First-principles data

Task: estimate the r2SCAN+rVV10 result for the band of the symmetric Hf-O stretch of O bonded to C and Hf (one mode per cell) at the reacting site after the step O-Hf(OMe)3* → O-HfH(OMe)2* + H2C=O (earlier: Hf(OMe)4 monomer binds at O-H and loses OMe as MeOH) on α-cristobalite SiO₂(101) slab bearing 4.9 single silanols (≡Si-OH) per square nanometer of surface (1.6 nm² cell) (remark: the product may have lower forms).
Answer: average interatomic distance in the bonds that stretch 1.972 Å and Cartesian spring constant between the bonded atoms along the internuclear axis 17.0 eV/Å²